{"formula": "diamond cubic Si", "sg": "#227", "case": "divacancy, charge -1, spin 1/2, about Cs symmetry, nucleus: Si with 4 Si at 2.36 to 2.37 Å, 3.9 Å from the atom with the most spin, mean of 2 alike", "xc": "DD-PBE0 on HSE06 geometries", "remark": "the ground state is unsure; may not be the lowest state of this charge; may be spin-contaminated; not the lowest state that a search found; the isotropic part lacks core polarization", "isotropic ²⁹Si hyperfine coupling a [MHz]": -17.6, "axial ²⁹Si hyperfine coupling b (A∥ = a + 2b) [MHz]": -2.95}